HSE06-D3(BJ)//r2SCAN+rVV10 gives the reaction O-GeH3* + H2O → O-GeH2(OH)* + H2 (co-reactant's ligand exchange; following O-H* + Ge2H6 → O-GeH3* + GeH4; the grafted Ge is bonded to one O of the surface; GeH3 = germyl) on α-cristobalite SiO2(101) with 4.9 single silanols per nm² (1.63 nm² cell) (remark: r2SCAN+rVV10 missed its lab check on barriers) a reaction barrier with respect to the adsorbed initial state of 1.89 eV, a transition-state energy relative to the separated reactants of 1.20 eV and a reverse barrier from the adsorbed products of 1.80 eV.